DFT results

compound & space group & case & functional & remark & result \\
\hline
CaLa2Mg & P4mm & - & DFT (PBEsol) & - & C$_{13}$ 20.91 GPa; C$_{33}$ 33.56 GPa; C$_{44}$ 25.08 GPa; isotropically averaged Drude plasma energy 3.552 eV; free-carrier plasma energy in the ab plane 3.827 eV; free-carrier plasma energy in the c direction 2.926 eV \\
Ga$_6$N$_5$As & P31m & - & DFT-LDA & - & atomic volume 12.6 Å³/atom \\
LaAgO & P4/nmm & - & DFT (PBEsol) & - & C$_{44}$ 12.70 GPa; Hill-averaged Poisson ratio 0.339; polycrystalline P-wave velocity 3.730 km s⁻¹; S-wave velocity of the polycrystalline material 1.840 km s⁻¹; Debye temperature from elastic constants 224.5 K \\
Cu$_2$GaBTe$_4$ & I$\bar{4}$ & uniaxial strain ∥ [100]: -1% & DFT (PBEsol) & doubtful & average high-frequency dielectric constant 13.24; zero-frequency electronic refractive index (directional average) 3.639 \\